Ba2CdWO6 (I4/m), Sr substituting for Ba, 1 in 6
functional: SOGGA
remark: doubtful: it includes the strain energy of another functional's geometry
substitution energy: 0.29 eV